Simulation summary

With PBEsol on HSE06 geometries, we obtain for a defect pair of Ta on the Hf site and Zr on the Hf site (TaHf–ZrHf) in m-HfO₂ (charge -1, spin 1, about C1 symmetry, nucleus: Zr with 7 O at 2.06 to 2.29 Å, part of the defect, 3.33 Å from the atom with the most spin) a net spin on the atom (in its Voronoi cell) of 0.097 electrons.
Calculations on a defect pair of Ge on the La site and interstitial O (Ge_{La}–Oᵢ) in hexagonal La₂O₃ (P3̄m1) (charge 0, spin 1/2, about C1 symmetry, nucleus: La with 7 O at 2.36 to 2.72 Å, 2.49 Å from the atom with the most spin) with hybrid DFT (HSE06) (remark: this charge is never the stable one) yield a net spin on the atom (in its Voronoi cell) of 0.017 electrons, a net s spin on the atom (in its PAW sphere) of 0.002 electrons, a net p spin on the atom (in its PAW sphere) of 0.011 electrons, a net d spin on the atom (in its PAW sphere) of 0.002 electrons and a net f spin on the atom (in its PAW sphere) of 0.002 electrons.
Calculations on Os on Si's site in 4H-SiC (P63mc) (4H polytype, charge +2, spin 1, on the quasi-cubic site of Si, about C3v symmetry, nucleus: C with 3 Si at 1.92 to 1.94 Å and 1 Os at 1.94 Å, 1.94 Å from the atom with the most spin, mean of 3 alike) with r2SCAN on HSE06 geometries yield a net spin on the atom (in its Voronoi cell) of 0.075 electrons.
With DD-PBE0 on HSE06 geometries, we obtain for a defect pair of B on the Si site and P on the Si site (BSi–PSi) in zircon-type HfSiO₄ (charge -1, spin 1/2, about C1 symmetry, nucleus: Si with 4 O at 1.62 to 1.63 Å, 5.49 Å from the atom with the most spin) (remark: this charge is never the stable one) a net spin on the atom (in its Voronoi cell) of 0.001 electrons.